{"formula": "substitutional N on the O site in amorphous In-Zn-O (In:Zn = 1:2)", "case": "O site, original bond lengths 1.96 Å (Zn) and 2.22, 2.23, 2.26 Å (In), Fermi energy at the CBM, relative to ½N2 and ½O2", "xc": "DD-PBE0", "remark": "a learned potential made the glass; not checked against measurements, and a related check on crystals missed; one site in one model", "defect formation energy, q = +1 [eV]": 6.01, "defect formation energy, q = -1 [eV]": 3.66}
{"formula": "O vacancy near the interface, SiO2 on Si3N4", "case": "d = 5.2 Å from interface 2 into a-SiO2, local coordination 2 × Si, EF = EV (a-Si3N4), μ ref. O2 molecule", "xc": "HSE06", "remark": "one site in one model; not checked against measurements", "formation energy (q = +1) [eV]": 5.52, "formation energy (q = 0) [eV]": 5.28}
{"formula": "substitutional Si at the C site near the interface between SiO2 and the polar faces of 4H-SiC", "case": "6.4 Å into the 4H-SiC from interface 1, the Si face, (0001), of 4H-SiC against SiO2, at a site bonded to 4 Si, Fermi level at the VBM of 4H-SiC, against Si and graphite", "xc": "HISS", "remark": "one site in one model; not checked against measurements", "formation energy (q = +2) [eV]": 3.99, "formation energy (q = +1) [eV]": 3.76, "formation energy (q = 0) [eV]": 4.20}
{"formula": "CH2CCCH adsorbed on Rh(211)", "xc": "optB88-vdW//rev-vdW-DF2", "remark": "the same calculation in rev-vdW-DF2 missed its lab check", "E_form using CH4 gas and H2 gas as references [eV]": 3.76}
{"formula": "substitutional F on the O site in amorphous In-Ga-O (In:Ga = 2:1)", "case": "O position with first-shell Ga at 1.87, 1.92 Å and In at 2.24 Å in the undefected host, EF at the CB minimum, (1/2)F2 and (1/2)O2 as energy references", "xc": "r²SCAN", "remark": "a learned potential made the glass; not checked against measurements; one site in one model; may include the glass's own relaxation; in a larger cell the conduction band may take its electrons; includes a lasting rearrangement of the glass", "defect formation energy, q = -1 [eV]": 0.22}
{"formula": "Mo(CO)(NO) adsorbate on Mo(110)", "xc": "optB88-vdW//rev-vdW-DF2", "remark": "the same calculation in rev-vdW-DF2 missed its lab check", "energy of formation from Mo(s), CH4(g), H2O(g), NH3(g) and H2(g) [eV]": 1.46}
{"formula": "CH2CCH adsorbed on N-terminated ε-TaN(10-11)", "xc": "r2SCAN+rVV10//rev-vdW-DF2", "remark": "the same calculation in rev-vdW-DF2 missed its lab check", "E_form using CH4 gas and H2 gas as references [eV]": 1.60}
{"formula": "substitutional N at the O site in amorphous Ga2O3", "case": "at an O site with original Ga–O bond lengths of 1.86, 1.86 and 1.91 Å, EF at the CBM, referenced to ½N2 and ½O2", "xc": "HSE06", "remark": "a learned potential made the glass; not checked against measurements, and a related check on crystals missed; one site in one model", "defect formation energy, q = -1 [eV]": 3.15}